Computed values

In<sub>3</sub>Al<sub>2</sub>GaAs<sub>3</sub>Sb<sub>3</sub> (#157) by PET-OMat-S (machine-learned potential) → V/N 29.9 Å³ per atom
Ba<sub>6</sub>PbSnO<sub>2</sub> (#123) by LDA → V/N 30.8 Å³ per atom
IrCo (#194) by SevenNet-0 (machine-learned potential) (remark: not the ground state) → V/N 12.7 Å³ per atom
In<sub>3</sub>P<sub>2</sub>Sb (#119) by PBEsol → V/N 28.2 Å³ per atom